{"compound": "SrSnO3", "space_group": "R-3c", "lab value": "SrSnO3 (perovskite, Pnma): optical gap = 4.06 eV", "method": "vdW-DF2", "theoretical largest energy gap near the Fermi level [eV]": 1.278, "theoretical gap between the highest occupied and lowest unoccupied levels [eV]": 1.278}
{"compound": "ScSbO₄", "space_group": "No. 15", "system": "neutral Sc vacancy (V_Sc), 24-atom host supercell", "method": "DFT-HSE06", "theoretical largest energy gap near the Fermi level [eV]": 1.585, "theoretical gap between the highest occupied and lowest unoccupied levels [eV]": 0.193, "total spin moment m_s of the cell [Bohr magnetons]": 3, "largest local magnetic moment (spin contribution) [Bohr magnetons]": 0.724}
{"compound": "In2Al3PSb4", "space_group": "Imm2", "system": "neutral Al vacancy (site 2 of 3), 50-atom cell", "method": "DFT-HSE06", "theoretical largest energy gap near the Fermi level [eV]": 0.771, "largest local magnetic moment (spin contribution) [Bohr magnetons]": 0.050}
{"compound": "W3MoS5Te3", "space_group": "Pm", "method": "DFT-HSE06", "theoretical largest energy gap near the Fermi level [eV]": 0.276, "theoretical gap between the highest occupied and lowest unoccupied levels [eV]": 0.276}